1. interstitial H at the coincidence interface of NiAl(110) with Ta-terminated WC-type TaN(0001), one solute atom per 1.51 nm², matched at 13:20 surface cells, rotated by 16.1°, TaN strained by 1.5% and -0.6%: RPBE (remark: not checked against measurements; an idealized interface, with no sites tried inside the TaN) segregation energy of the most favorable segregation site, with respect to an interstitial site in bulk NiAl (negative for binding) -0.85 eV
2. interstitial O at the coincidence interface of NiAl(110) with two sheets of graphene, one solute atom per 1.04 nm², matched at 9:20 surface cells, rotated by 30°, graphene strained by 0.8% and -1.2%: r²SCAN+rVV10 (remark: not checked against measurements; an idealized interface, with no sites tried inside the graphene) segregation energy of the most favorable segregation site, with respect to an interstitial site in bulk NiAl (negative for binding) -2.62 eV
3. interstitial C at the Σ7 (321)[-111] symmetric tilt grain boundary in CsCl-type NiAl, one solute atom per 0.92 nm²: GGA-PBEsol (remark: not checked against measurements) segregation energy of the most favorable segregation site, with respect to an interstitial site in bulk NiAl (negative for binding) -1.76 eV
4. interstitial O at the metastable form of the coincidence interface of NiAl(110) with N-terminated wurtzite AlN(000-1), one solute atom per 0.93 nm², matched at 8:11 surface cells, rotated by 12.4°, AlN strained by 3.7% and -2.7%: GGA-PBEsol (remark: not checked against measurements; an idealized interface, with no sites tried inside the AlN; the clean interface may be only metastable) segregation energy of the most favorable segregation site, with respect to an interstitial site in bulk NiAl (negative for binding) -2.42 eV
5. interstitial H atom at the coincidence interface formed by the NiAl(110) and Ru(0001) surfaces, one solute atom per 0.93 nm², matched at 8:15 surface cells, rotated by 30°, Ru strained by -0.2% and -2.2%: RPBE (remark: not checked against measurements; an idealized interface, with no sites tried inside the Ru) segregation energy of the most favorable segregation site, with respect to an interstitial site in bulk NiAl (negative for binding) -0.60 eV
6. interstitial N at the coincidence interface of NiAl(110) with Si-terminated 3C-SiC(111), one solute atom per 1.16 nm², matched at 10:14 surface cells, rotated by 10.9°, SiC strained by 1.4% and -0.6%: RPBE (remark: not checked against measurements; an idealized interface, with no sites tried inside the SiC) segregation energy of the most favorable segregation site, with respect to an interstitial site in bulk NiAl (negative for binding) -2.67 eV